First-principles data

gas-phase conversion of SiH2I2 to PH2SiHI2 via protonolysis by PH3 with release of H2 by ωB97X-D3(BJ) -> Si-P bond length in the first product (bond formed by the reaction) 2.22 Å, Mayer bond index for the Si-P bond formed in the first product 1.09, Hirshfeld charge of Si in the first product 0.19 e, r(H-H) for the newly formed bond in product 2 0.76 Å, bond order (Mayer) of the H-H bond created in the second product 1.00